Within DFT-PBEsol, trigonal Co5Pd (#164) (at 10 GPa) is found to have a theoretical band gap of 0.00 eV. Within DD-r²SCANH, rhombohedral FrRb2Ag3Bi2 (#166) is found to have a theoretical band gap of 1.80 eV. rhombohedral Ca3SeO6 (#148) was studied in DFT-HSE06, where its theoretical band gap equals 5.13 eV. Within DFT-HSE06, tetragonal MgCuGa (#107) is found to have a theoretical band gap of 0.00 eV. monoclinic AgAuICl (#8) was studied in DD-RSH-CAM, where its theoretical band gap equals 3.92 eV. Within DFT-HSE06, tetragonal SrAu2ZnSn (#119) is found to have a theoretical band gap of 0.00 eV. Hg4SeTe3 (Amm2) (on the lattice of Cd4SeTe3) was studied in DFT-HSE06, where its theoretical band gap equals 0.00 eV. Within DFT-PBEsol, tetragonal Sc3RhZn2 (#123) (with the lattice vectors of Y3RhZn2) is found to have a theoretical band gap of 0.00 eV. Within DFT-HSE06, hexagonal ordered Mg0.75Zn0.25O (#187) (+3% strain along [11-20], no Poisson relaxation) is found to have a theoretical band gap of 3.97 eV. Within DFT-r2SCAN, tetragonal Au2NiGa (#123) (with the lattice vectors of Ir2NiGa) is found to have a theoretical band gap of 0.00 eV. rhombohedral Ca2ZrPbO6 (#146) was studied in DFT-HSE06, where its theoretical band gap equals 3.96 eV. ScGaAl2N4 (Pm) (at 8 GPa) was studied in DFT-HSE06, where its theoretical band gap equals 4.57 eV.